When the N_O defect in bixbyite indium(III) oxide (q = -1) is calculated with HSE06, the distance between N and its nearest In neighbour is 2.09 Å, the spring constant for stretching between nitrogen and the closest indium atom is 10.2 eV/Å², the distance from N to each of its 2nd to 3rd closest In neighbors is 2.14 Å, the k_stretch(N–In) for the 2nd–3rd closest In atoms to N is 8.0 eV/Å², the N–In distance (4th nearest In atom) is 2.15 Å and the spring constant along the line from nitrogen to the 4th closest indium atom is 7.4 eV/Å².